Calculated properties

[r2SCAN with HSE06's shift] amorphous Si0.79Al0.13Y0.08O1.895 (remark: a learned potential made the glass): calculated E_Tauc = 6.57 eV, optical constant n at 633 nm = 1.525